DFT results

formula	space group	case	method	remark	result
cubic Cu3Ir4O12 (copper iridium oxide)	Im-3, No. 204	(310) facet	RPBE	-	RPBE-calculated oxygen adsorption energy ΔE_O* 1.789 eV; RPBE-calculated adsorption energy E_ads for OOH 3.32 eV; energy of adsorption of O minus that of OOH using the Hammer–Hansen–Nørskov revised PBE (RPBE) functional -1.53 eV
orthorhombic Ta-W compound TaW	Cmmm, No. 65	-	RPBE	-	RPBE-calculated oxygen adsorption energy ΔE_O* -1.87 eV; RPBE-calculated carbon adsorption energy ΔE_C* 0.73 eV; RPBE adsorption energy difference E_ads(C) − E_ads(O) 2.61 eV
Zr2InN	P63/mmc	(0001) surface, slab: large	RPBE	-	RPBE-calculated oxygen adsorption energy ΔE_O* -3.088 eV
tetragonal Fe-Co-Al compound Fe2Co2Al (105) surface	I4/mmm, No. 139	slab: large	RPBE	-	RPBE-calculated oxygen adsorption energy ΔE_O* -0.599 eV
FeCo4Ni4	I4/mmm	(301) surface, slab: large	RPBE	-	RPBE-calculated oxygen adsorption energy ΔE_O* -0.112 eV
monoclinic Fe-Ga-Al compound Fe6Ga2Al (010) surface	C2/m, No. 12	slab: large	RPBE	-	RPBE-calculated oxygen adsorption energy ΔE_O* -0.029 eV
orthorhombic NiP (nickel monophosphide)	Cmc2_1, No. 36	-	RPBE	+0.00 eV on another face	RPBE-calculated oxygen adsorption energy ΔE_O* 0.24 eV
Fe7Au	Im-3m	(110) surface	RPBE	-	RPBE-calculated oxygen adsorption energy ΔE_O* -0.77 eV; RPBE-calculated carbon adsorption energy ΔE_C* 1.20 eV; RPBE adsorption energy difference E_ads(C) − E_ads(O) 1.974 eV
orthorhombic RaCoO2 (radium cobalt oxide)	Cmcm, No. 63	(110) facet, slab: large	RPBE	-	RPBE-calculated oxygen adsorption energy ΔE_O* 0.85 eV
tetragonal Pd5HgSe (palladium mercury selenide)	P4/mmm, No. 123	(001) facet	RPBE	-	RPBE-calculated oxygen adsorption energy ΔE_O* 1.664 eV; RPBE-calculated adsorption energy E_ads for OOH 4.16 eV; energy of adsorption of O minus that of OOH using the Hammer–Hansen–Nørskov revised PBE (RPBE) functional -2.50 eV
C15 CaIr2	Fd-3m	(311) surface, slab: large	RPBE	-	RPBE-calculated oxygen adsorption energy ΔE_O* -1.13 eV; RPBE-calculated adsorption energy E_ads for CO -2.81 eV; energy of adsorption of O minus that of CO using the Hammer–Hansen–Nørskov revised PBE (RPBE) functional 1.67 eV
tetragonal Y-Ga compound YGa6 (201) surface	P4/nbm, No. 125	-	RPBE	-	RPBE-calculated oxygen adsorption energy ΔE_O* -0.68 eV; RPBE-calculated adsorption energy E_ads for CO -0.66 eV; energy of adsorption of O minus that of CO using the Hammer–Hansen–Nørskov revised PBE (RPBE) functional -0.02 eV